Q: What does DFT (r2SCAN) give for LaPtAl2Si in No. 107?
A: The resistivity–mean free path product along the worst axis is 23.2 ×10⁻¹⁶ Ω m².

Q: What does hybrid DFT (HSE06) give for NaPO3 in P-1?
A: The theoretical E_gap is 7.20 eV.